DFT results

- reaction Ru(C6H6)(chd)(g) + 3 CH3OH(g) → Ru(s) + 2 cyclo[CH2CH2CH2CH2CHCH](g) + 3 HCHO(g), chd: 1,3-cyclohexadiene: ωB97M-V with measured sublimation enthalpies (remark: this method missed its lab check) reaction enthalpy at 298 K -0.43 eV
- the reaction 1/2 [NiCl2]2(g) + Si3H8(g) → NiSi2(s) + SiCl2(g) + 4 H2(g): ωB97M-V with measured sublimation enthalpies and rev-vdW-DF2's formation energy of the solid (remark: this method missed its lab check) reaction enthalpy at 298 K -2.38 eV
- the reaction Co(iPr-dad)2(g) → Co(s) + 10/3 CH3CHCH2(g) + 4 HCN(g) + 2 CH4(g), iPr-dad: 1,4-diisopropyl-1,4-diazabutadiene: ωB97M-V with measured sublimation enthalpies (remark: this method missed its lab check) reaction enthalpy at 298 K 4.78 eV
- reaction 3 MoO2F2(g) + 4 CH3CH2OH(g) → Mo(s) + 2 MoOF3(g) + 8 CO(g) + 12 H2(g): ωB97M(2) with measured sublimation enthalpies (remark: the same calculation in ωB97M-V missed its lab check) reaction enthalpy at 298 K 11.41 eV
- the reaction Ta((CH3)3CN)(N(CH3)2)3(g) → Ta(s) + CH3C(CH2)CH3(g) + 3 CH3NCH2(g) + 2 H2(g) + 1/2 N2(g): CCSD(T) with measured sublimation enthalpies reaction enthalpy at 298 K 5.05 eV
- the reaction 1/3 Al(C2H5)3(g) + IrCl(CO)3(g) → Ir(s) + 1/3 AlCl3(g) + 1/2 C2H4(g) + 1/2 C2H6(g) + 3 CO(g): CCSD(T) with measured sublimation enthalpies reaction enthalpy at 298 K 0.29 eV
- the reaction Ir(EtCp)(cod)(g) + 3/2 Al(CH3)2Cl(g) → IrAl(s) + 1/2 AlCl3(g) + cyclo[C(CCH2)CHCHCHCH](g) + 4 C2H4(g) + 1/4 C2H2(g) + 5/2 CH3(g), cod: 1,5-cyclooctadiene: ωB97M-V with measured sublimation enthalpies and rev-vdW-DF2's formation energy of the solid (remark: this method missed its lab check) reaction enthalpy at 298 K 7.92 eV
- reaction Co(acac)3(g) + AlH3(N(CH3)3)(g) → CoAl(s) + 11/2 C2H4(g) + HCN(g) + 6 CO(g) + 5 H2(g), acac: acetylacetonate: ωB97M-V with measured sublimation enthalpies and rev-vdW-DF2's formation energy of the solid (remark: this method missed its lab check) reaction enthalpy at 298 K 9.01 eV
- reaction Ni(iPr-dad)2(g) + Al(CH3)3(g) → NiAl(s) + 5 CH3CCH(g) + 4 HCN(g) + 17/2 H2(g), iPr-dad: 1,4-diisopropyl-1,4-diazabutadiene: ωB97M(2) with measured sublimation enthalpies and rev-vdW-DF2's formation energy of the solid (remark: the same calculation in ωB97M-V missed its lab check) reaction enthalpy at 298 K 14.94 eV
- reaction Pt(CH2CHCH2)2(g) + SiH4(g) → PtSi(s) + 2 CH3CHCH2(g) + H2(g): ωB97M-V with measured sublimation enthalpies and rev-vdW-DF2's formation energy of the solid (remark: this method missed its lab check) reaction enthalpy at 298 K -3.78 eV
- reaction Rh(acac)(cod)(g) + 3/4 CH3CH2OH(g) → Rh(s) + 7/4 CH2CO(g) + 5 C2H4(g) + CO(g), acac: acetylacetonate, cod: 1,5-cyclooctadiene: ωB97M(2) with measured sublimation enthalpies (remark: the same calculation in ωB97M-V missed its lab check) reaction enthalpy at 298 K 5.69 eV
- the reaction 3 Al(CH3CH(CH2)CH3)3(g) + RhF6(g) → RhAl(s) + 2 AlF3(g) + 9 CH3C(CH2)CH3(g) + 9/2 H2(g): ωB97M-V with measured sublimation enthalpies and rev-vdW-DF2's formation energy of the solid (remark: this method missed its lab check) reaction enthalpy at 298 K -14.11 eV
- reaction 2 NiCp2(g) + SiH3N(CH3)2(g) → Ni2Si(s) + 4 CpH(g) + CH3NCH2(g): ωB97M-V with measured sublimation enthalpies and rev-vdW-DF2's formation energy of the solid (remark: this method missed its lab check) reaction enthalpy at 298 K -1.92 eV
- the reaction Ti(N(CH3)2)4(g) + 7 AlH3(N(CH3)3)(g) → Al3Ti(s) + 4 AlH2(N(CH3)2)(g) + 7 N(CH3)3(g) + 13/2 H2(g): ωB97M-V with measured sublimation enthalpies and rev-vdW-DF2's formation energy of the solid (remark: this method missed its lab check) reaction enthalpy at 298 K 1.96 eV
- the reaction MoO2Br2(g) + 5/3 Si3H8(g) → MoSi2(s) + SiBr2(g) + 2 SiO(g) + 20/3 H2(g): CCSD(T) with measured sublimation enthalpies and rev-vdW-DF2's formation energy of the solid reaction enthalpy at 298 K -0.42 eV